Calculated properties

ZrPd6Ga (No. 38) ((001) in-plane biaxial strain of +1%) was studied in HSE06, where its computed band gap equals 0.00 eV.

SrCaBi4O8 (Cm) was studied in RS-DDH, where its computed band gap equals 4.11 eV.

Within BLYP, lanthanum monoantimonide (No. 123) is found to have a computed band gap of 0.00 eV. In the lab, LaSb (NaCl type, Fm-3m) shows a band gap of 0 eV (a metal, no gap).

Within r²SCAN+SOC, TiNbPd4 (No. 12) (at the lattice parameters of TiVPd4) is found to have a computed band gap of 0.00 eV.

C6H2Br2N2O (No. 19) was studied in GW (G0W0 from PBEsol), where its computed band gap equals 4.08 eV.

Within r²SCAN+D3(BJ), In2AlNAs2 (P-3m1) is found to have a computed band gap of 0.00 eV.

Mg6SnO8 (No. 225) ((001) in-plane biaxial strain of -1.5%) was studied in optB88-vdW, where its computed band gap equals 4.05 eV.

Within r²SCAN, CuAgB2Se4 (No. 82) ((001) in-plane biaxial strain of +1.5%) is found to have a computed band gap of 1.94 eV.

Cr3WTi2C6 (C2/m) was studied in TASK, where its computed band gap equals 0.00 eV.

Within r²SCAN, NbCoSi (No. 216) is found to have a computed band gap of 1.08 eV.

Within PBEsol, Pb2ZnS2Se (No. 36) ((001) in-plane biaxial strain of -0.5%) is found to have a computed band gap of 0.80 eV.

Fe2Co2Al3Si (No. 123) (uniaxial strain ε = -1% along [001]) was studied in PBEsol+DMFT, where its computed band gap equals 0.00 eV.

YFeGe2 (No. 63) was studied in r²SCAN, where its computed band gap equals 0.00 eV.

CsRbPb2Br6 (No. 123) (strained +2.4% in shear between [110] and [001]) was studied in HSE06, where its computed band gap equals 2.28 eV.

LaRuAl (No. 12) was studied in PBEsol+DMFT, where its computed band gap equals 0.00 eV.

Y2CuZn4Ga3 (P-4m2) was studied in HISS, where its computed band gap equals 0.00 eV.